Calculated properties

HSE06 on r²SCAN geometries predicts that C on As's site at the Al core of the 90° Shockley partial in AlAs (F-43m) (Burgers vector 1/6⟨112⟩, line along ⟨110⟩, glide plane (111), core structure: glide set, with the double-period reconstruction, one defect per 16.1 Å of line) (remark: not checked against measurements; includes the potential of a charged line, which depends on the cell) has a Fermi level above the bulk VBM at which the defect at the core changes between charge states +1 and 0 of 1.38 eV and a Fermi level above the bulk VBM at which the defect at the core changes between charge states 0 and -1 of 1.41 eV.